MoCr$_{2}$MnAl$_{2}$ [P4mm], neutral missing Mo atom, Mo-rich regime
functional: r²SCAN
unrelaxed formation energy: 1.56 eV
change of net moment: 2 μB

CrP$_{4}$ [C2/c], neutral missing Cr atom, Cr-rich regime
functional: r²SCAN
unrelaxed formation energy: 2.67 eV
change of net moment: 4 μB

zinc-blende MgSe [F-43m], neutral Mg vacancy, Mg-rich
functional: r2SCAN+rVV10
unrelaxed formation energy: 5.93 eV
change of net moment: 2 μB

ZnMn2S4 [Fd-3m], neutral Zn vacancy, Zn-rich
functional: r²SCAN
unrelaxed formation energy: 2.28 eV
change of net moment: -2 μB

BaHfN$_{2}$ [P4/nmm], neutral missing Hf atom, Hf-rich regime
functional: r²SCAN
unrelaxed formation energy: 12.23 eV
change of net moment: 2 μB

NdPO4 [P21/c], neutral O vacancy, site 4e at 0.41 0.21 0.12, O-rich
functional: r²SCAN
unrelaxed formation energy: 5.40 eV
change of net moment without 4f moments: 0.0 μB

RhAs2 [P21/c], neutral Rh vacancy, Rh-rich
functional: r²SCAN
unrelaxed formation energy: 4.66 eV

BaCo2Ge2 [I4/mmm], neutral Ge vacancy, Ge-rich
functional: r²SCAN
unrelaxed formation energy: 2.91 eV
change of net moment: 0.0 μB

SrSi$_{6}$N$_{8}$ [Imm2], neutral missing Si atom, Wyck. 4d, frac. coords [0, 0.37, 0.49], Si-rich regime
functional: r²SCAN
unrelaxed formation energy: 9.51 eV
change of net moment: 2 μB

FeAl [P4/mmm], neutral Fe vacancy, Fe-rich
functional: r²SCAN
unrelaxed formation energy: 0.86 eV
change of net moment: 1.6 μB